{"formula": "MnLa₄OS₆", "sg": "P6₃mc, No. 186", "case": "F at the O position (F_{O}), 1 out of 4", "xc": "r2SCAN", "remark": "not the ground state", "net μ_spin per cell [μB]": 19, "largest on-site spin moment [μB]": 4.351}
{"formula": "Sc3RhIn3Sn2", "sg": "P-62m", "case": "(10-10) surface, 19.0 Å film", "xc": "r2SCAN+SOC", "WF [eV]": 3.9}
{"formula": "NbMo2Al8", "sg": "C2/m", "case": "(100) surface, 13.6 Å film", "xc": "PBEsol", "density of electronic states g(E) within roughly 0.2 eV on either side of the Fermi level [states/eV per atom]": 0.430}
{"formula": "NpS₂", "sg": "P4/nmm, No. 129", "xc": "HSE06", "net magnetic moment μ [μB/atom]": 1.3}
{"formula": "AcCN₂F", "sg": "P2₁/m, No. 11", "xc": "PBEsol", "E_f [eV per atom]": -1.7}
{"formula": "Ba2RhBiN", "sg": "P4/mmm", "case": "B substituting for N, 1 in 6", "xc": "SOGGA", "density of electronic states g(E) within roughly 0.4 eV on either side of the Fermi level [states/eV per atom]": 0.545}
{"formula": "ScSe₂", "sg": "P-1, No. 2", "case": "two-dimensional (2D) nanosheet, 2L", "xc": "LDA", "CBM effective mass [mₑ]": 0.81}
{"formula": "Ni₂Rh₂AsP", "sg": "P4mm, No. 99", "xc": "PBEsol", "cell length a [angstrom]": 3.509, "c [angstrom]": 5.989}